RuMgO4 [Pnc2], at a temperature of 300 K by r²SCAN => third- to second-order force ratio F3/F2 in percent at classical thermal displacements 16, four-phonon share of heat-carrying phonon scattering in per cent 4, off-diagonal contribution to lattice thermal conductivity in percent 4